DFT results

Heusler TaRu2Al (Fm-3m) by PET-OMAD-S (machine-learned potential) → formation energy -0.7 eV per atom